Simulation summary

Crystal; Space group; Functional; Interband part of Im ε(ω) at a photon energy of 0.5 eV; Interband part of Im ε(ω) at a photon energy of 0.75 eV; Interband part of Im ε(ω) at a photon energy of 1 eV; Interband part of Im ε(ω) at a photon energy of 1.25 eV; Interband part of Im ε(ω) at a photon energy of 1.5 eV; Interband part of Im ε(ω) at a photon energy of 2 eV
PtSn; Pnma; r²SCAN; 43; 29; 28; 26; 25; 29
FeB2; Pmmn; r²SCAN; 29; 35; 28; 21; 19; 15